Simulation summary

[PBEsol] tetragonal (P42/nmc) Hf0.5Zr0.5O2 with Ge on 6.25% of the cation sites, clamped to the polar phase's (111) plane at -1% biaxial strain, in its own lowest orientation, one quasi-random Hf15Zr15Ge2O64 cell (remark: the same calculation in r2SCAN+rVV10 missed its lab check; the tetragonal cell is distorted, and is tetragonal only on average): energy relative to the polar Pca21 film = -9.0 meV per formula unit
[PBE0-D3(BJ)] gas-phase reaction Ru(hfac)2(CO)2 → Ru(hfac)(CO)2 + hfac, hfac: hexafluoroacetylacetonato: shortest Ru-O distance to the leaving ligand in the reactant = 2.042 Å, longest Ru-O distance to the leaving ligand in the reactant = 2.065 Å, total Wiberg-Mayer bond order to the leaving ligand = 0.71, Bader charge on the leaving ligand in the reactant = -0.63 e, electronic dissociation energy to unrelaxed fragments = 469 kJ/mol
[transition-state theory on ωB97M-V//r²SCAN+rVV10] a-TiO₂ slab with 4.1 surface OH per nm², reaction SiMe3(NMe2) → SiMe3* + NMe2* (SiMe3(NMe2) = (dimethylamino)trimethylsilane), supercell area 1.46 nm², p_gas = 10 Pa (remark: r2SCAN+rVV10 missed its lab check on sticking probabilities; one patch of a glass that a learned potential made; with estimated vibrations): log10 of the rate constant of the reaction from the adsorbed state in s⁻¹ (250 °C) = 2.6
[ωB97X-D3(BJ)] gaseous ZrClBr⁻, doublet, anion of: bromochlorozirconium (remark: a ground state's spin is unsure): Zr-Cl distance = 2.411 Å, Zr-Br distance = 2.564 Å, Br-Zr-Cl angle = 180 degrees